Simulation summary

compound  space group  theory  a-axis hole mass m$_h$,a [m₀]  hole effective mass along the c axis [m₀]  m$_h$* along b [m₀]
orthorhombic MgO$_4$PdZn  Imma  r²SCAN  1.6  1.9  5.9